Simulation summary

* Pd3Au3Ag3In5Sn (R3): HSE06 DOS within ~0.4 eV of E_F 0.321 states/eV per atom
* Al2SiS (I-42d): WC calculated E_g (direct) 1.491 eV